With DFT-r2SCAN, we obtain for tetragonal ScHfZrN3 in I4mm a shear modulus μ of 183 GPa and a Young's modulus (Y) of 442 GPa.
Calculations on triclinic FeSn2GeS4 in P1 with DFT-r2SCAN yield a formation energy of -0.34 eV per atom.
Calculations on the (100) surface of SrOs2RhIrB4 in P2 with DFT-r2SCAN yield an E_surf of 1.96 J/m2.
Calculations on a (10-17)-oriented surface of rhombohedral Ba3Tb4O9 in R32 with DFT-r2SCAN yield an E_surf of 1.02 J/m2.
With DFT-r2SCAN, we obtain for NiSiP in P213 a formation energy of -0.13 eV per atom.
With DFT-r2SCAN, we obtain for Fe2Zn in Immm a mean atomic volume of 12.3 Å^3/atom.
With DFT-HSE06, we obtain for rhombohedral Fe2CrW2N5 in R3m a calculated energy band gap of 0.65 eV.
With r²SCAN+U, we obtain for triclinic CaCo5O10 in P1 a net magnetization of 0.12 μB per atom.
Calculations on a (010)-oriented surface of MoPt2-type WPt2 with DFT-r2SCAN yield a WF of 5.52 eV.
With DFT-r2SCAN, we obtain for Zr8Tc in C2/m a net magnetization of 0.00 μB per atom.
With derived from displacements and Berry phases for the dielectric response (r²SCAN), we obtain for triclinic Gd5Sc3O12 in P1 an average polar-mode frequency ⟨ω⟩ of 296 1/cm.
Calculations on rhombohedral HgCd2Zn2 in R-3m with r²SCAN+rVV10 yield a plasma energy along the a direction of 8.46 eV, a plasma frequency for light polarized along b of 8.46 eV, a plasma frequency along the c axis of 8.44 eV and a plasma frequency maximized over polarization directions of 8.46 eV.
With r²SCAN+rVV10, we obtain for orthorhombic lithium chromium oxide in Pnma a formation energy of -2.44 eV per atom.
With r²SCAN+rVV10, we obtain for tetragonal MgCd2As2 in P42/nmc a compression modulus of 57 GPa.
Calculations on tetragonal Ta9As in P4/nmm with r²SCAN+rVV10 yield a mean atomic volume of 17.8 Å^3/atom.
With r²SCAN+rVV10, we obtain for trigonal YInSnTe3 in P3m1 a crystallographic density D_x of 5.91 g/cm³, an E_hull (compound itself excluded from the hull) of 54 meV per atom, a cohesive energy (E_coh) of 3.84 eV per atom and a total density of states (TDOS) at E_F of 0.03 per eV per atom.
Calculations on a (310)-oriented surface of monoclinic Ti2PoO6 in C2/c with DFT-r2SCAN yield a valence band maximum below the vacuum level of 6.93 eV.
With r²SCAN+rVV10, we obtain for trigonal MoTe3O9 in P31c a mean atomic volume of 13.8 Å^3/atom.
With r²SCAN+U, we obtain for orthorhombic LiTiO2 in Fddd a crystallographic density D_x of 3.95 g/cm³ and an E_hull (compound itself excluded from the hull) of 7 meV per atom. Experimentally, LiTiO2 (Fm-3m) has a density of 3.8 g/cm³ (powder, cubic, disordered Li and Ti).
With r²SCAN+U, we obtain for monoclinic Li2FeRhO4 in P2/m a calculated energy band gap of 1.07 eV.
Calculations on the (103) surface of Lu3GeS2 in Immm with DFT-r2SCAN yield a WF of 3.09 eV.
Calculations on Li6Ca2SnS6 in R-3 with DFT-r2SCAN yield a mean atomic volume of 18.9 Å^3/atom.
Calculations on a (110)-oriented surface of orthorhombic Pt2SiS2 in Pbcn with DFT-r2SCAN yield a valence band maximum below the vacuum level of 5.48 eV.
With DFT-HSE06, we obtain for orthorhombic PtGe2O5 in Pnma a formation energy of -1.28 eV per atom.